Within PBEsol, Re_4/m-HfO2(-111) (clean surface) (unreacted with the surface) (remark: the same calculation in r2SCAN+rVV10 missed its lab check; rests on an intact structure that is metastable against reacting with the surface) is found to have an energy of the heaped or upright form less the flat-lying form of 0.41 eV.